Calculated properties

| Formula | Case | Functional | Remark | Harmonic wavenumber [cm⁻¹] | Anharmonicity-corrected wavenumber (Morse model) [cm⁻¹] | Harmonic frequency of the deuterated isotopologue (D replacing H) [cm⁻¹] |
|---|---|---|---|---|---|---|
| α-cristobalite SiO$_2$(101) with a single-silanol density of 4.9 nm⁻² | band of the O-H stretch of OH bonded to Mo (one mode per cell) at the reacting site after the step O-MoCl3(OH)* + H2O → O-MoCl2(OH)2* + HCl (earlier: MoCl5 binds at O-H and loses Cl as HCl, then H2O replaces the grafted group's Cl with OH, releasing HCl), 1.6 nm² cell | r²SCAN+rVV10 | such values missed their lab check in r2SCAN+rVV10; the product may have lower forms | 3701 | 3509 | 2694 |